Simulation summary

compound & symmetry & case & functional & remark & surface energy per unit area [J m⁻²] \\
\hline
Ca$_2$AgGaN (001) surface & P2$_1$/m, #11 & 22.1 Å film & HSE12s & doubtful: it includes the strain energy of another functional's geometry & 0.5 \\
CsLiMgS2 & I-4m2 & (100) surface, 4.2 Å film & HSE06 hybrid DFT & - & 0.4 \\